First-principles data

At the r2SCAN level, Ni5Al6 (Cmcm) shows a shear modulus G of 99 GPa and a Young's modulus of 246 GPa. At the r2SCAN level, Ta4ScC4 (I4/m) shows a total magnetic moment per atom of 0.00 Bohr magnetons per atom. According to the study of a defect (r²SCAN, against HSE06's band edges, with one trapped carrier's self-interaction removed), calcium at the yttrium position (Ca_Y) in Th5Y5La5H4O20F6 (Cm) has a dopant formation energy at mid-gap of 2.02 eV. At the r2SCAN level, MoLuO3 (Pnma) shows an E_form of -2.76 eV atom⁻¹. According to r2SCAN, AlFe3Si2 (P6/mmm) has a largest site-resolved magnetic moment of 1.96 Bohr magnetons, a magnetization of 0.00 T, a spin polarization ratio at the Fermi energy (absolute value) of 0.00 % and an energy advantage of parallel spin alignment over the best alternative arrangement of -37.6 meV per magnetic atom. At the r²SCAN+rVV10 level, arsenic pentoxide (Pnma) shows a total magnetic moment per atom of 0.00 Bohr magnetons per atom. According to r²SCAN+rVV10, PbBe2Hf2Te2 (Cmmm) has a V/N of 20.4 A^3/atom. According to r²SCAN+rVV10, ZrMgSb (P4/nmm) has an E_form of -0.64 eV atom⁻¹. According to r2SCAN, Bi6Au7CoSb10 (R-3) has a V/N of 25.7 A^3/atom. At the HSE06 level, Sb7P (R3m) shows a calculated electronic band gap of 0.00 eV. At the HSE06 level, Ti2SrO5 (Pmmn) shows a calculated electronic band gap of 4.94 eV. According to r²SCAN+rVV10, the (0001) Ba2O surface (P-3m1) has an electron work function of 3.19 eV. At the r²SCAN+U level, NaCa6O8 (P2_1/c) shows an E_form of -2.80 eV atom⁻¹. At the r²SCAN+rVV10 level, the (100) CO2TeF6 surface (P2/m) shows a surface energy γ of 0.12 J/m2. According to HSE06, GaNaSiO4 (P6_3) has a calculated direct gap E_g^dir of 5.86 eV. According to r2SCAN, Al2BeCo3 (P-3m1) has an E_form of -0.39 eV atom⁻¹. According to r²SCAN+rVV10, Nb4CoS9 (Cm) (no spin) has a density of 3.82 g cm⁻³, a cohesive energy of 5.21 eV atom⁻¹ and a N(E_F) of 0.519 per eV per atom. At the r²SCAN+U level, V9TiO25 (P2_1/m) shows a density of 3.45 g cm⁻³ and an energy above the lowest-energy combination of other phases of 60 meV per atom. According to PBEsol, a neutral Sr vacancy in Sr2ThSi4O12 (P4/nbm) (Sr-rich) has a defect formation enthalpy ΔH_f of 9.69 eV. According to r2SCAN, AlLa2O4 (I4/mmm) has an E_form of -3.39 eV atom⁻¹. At the r²SCAN+U level, α-ferric oxide shows an E_form of -1.70 eV atom⁻¹. When it is measured, the formation enthalpy is -196.5 kcal/mol (α, 298 K). According to HSE06, Sn2Ca5Te8 (Immm) has a calculated electronic band gap of 0.00 eV. According to r2SCAN, the (100) surface of LaAgAl3 (I4mm) has an electron work function of 3.97 eV. According to PBEsol, Bi2Rh (P31m) has a bulk modulus B_0 of 56 GPa.